compound	case	functional	remark	result
β-Si3N4(0001) functionalized with 6.0 Si–H bonds per nm² and 6.0 NH per nm²	one impact of a neutral 25 eV Ar atom, straight down the normal, aimed 0.10 Å off the H atom sitting 0.6 Å above the top and 0.53 Å off the N atom sitting 0.2 Å below the top, slab at 0 K	r²SCAN molecular dynamics	not checked against measurements; one trajectory, not a mean	kinetic energy of the reflected Ar 4.36 eV; share of its energy that the reflected Ar keeps 17.5 %; exit angle of the reflected Ar (from the normal) 21 degrees; scattering angle of the reflected Ar (from its incident direction) 159 degrees
α-cristobalite SiO2(101) with 2.4 OSiMe3 and 2.4 OH per nm²	one impact of a neutral 25 eV Ar atom, incident along the normal, aimed at a point 0.1 Å from the highest Si atom, on a line that passes 0.87 Å from H 2.2 Å above the top and 1.28 Å from C 1.2 Å above the top, slab at 0 K	r²SCAN molecular dynamics	not checked against measurements; the total energy wasn't well conserved; one trajectory, not a mean	kinetic energy of the reflected Ar 1.53 eV; share of its energy that the reflected Ar keeps 6.1 %; kinetic energy of the CH3 ejected from the front 0.48 eV; rotational and vibrational kinetic energy of the CH3 ejected from the front (as it comes clear) 0.18 eV
Cl-terminated Si(100)-(2×1) (one Cl per dimer atom)	one impact of a neutral 50 eV Ar atom, incident at 55° from the normal, on a line that passes 0.91 Å from Cl 1.9 Å above the top and 1.65 Å from Si 1.2 Å below the top, slab at 0 K	PBEsol molecular dynamics	not checked against measurements; one trajectory, not a mean	kinetic energy of the reflected Ar 5.34 eV; share of its energy that the reflected Ar keeps 10.7 %
initially bare TiN(100), after adding 8.4 Cl per nm²	one impact of a neutral 25 eV Ar atom, incident along the normal, on a line that passes 1.36 Å from Cl 2.2 Å above the top and 1.01 Å from N 0.3 Å below the top, slab at 0 K	r²SCAN molecular dynamics	not checked against measurements; one trajectory, not a mean	kinetic energy of the reflected Ar 2.54 eV; share of its energy that the reflected Ar keeps 10.2 %; exit angle of the reflected Ar (from the normal) 18 degrees; scattering angle of the reflected Ar (from its incident direction) 162 degrees
clean Si0.5Ge0.5(100)-p(2×2) surface with buckled dimers	one impact of a neutral 50 eV Ar atom, incident at 55° from the normal, on a line that passes 0.66 Å from Si 3.0 Å below the top and 1.91 Å from Si 1.8 Å below the top, slab at 0 K	r²SCAN molecular dynamics	not checked against measurements; one trajectory, not a mean	kinetic energy of the reflected Ar 4.01 eV; share of its energy that the reflected Ar keeps 8.0 %; exit angle of the reflected Ar (from the normal) 21 degrees; scattering angle of the reflected Ar (from its incident direction) 143 degrees